Computed values

compound  case  functional  remark  quadrupole coupling C_Q of ⁷¹Ga [MHz]
amorphous Ga-Zn oxide (Ga:Zn = 5:1)  Ga atom (bonded to 4 O at 1.84 to 1.87 Å) (the higher in coupling of 2 such), defect-free, quenched sample 2  r2SCAN with semicore states  such values missed their lab check; a learned potential made the glass  14.4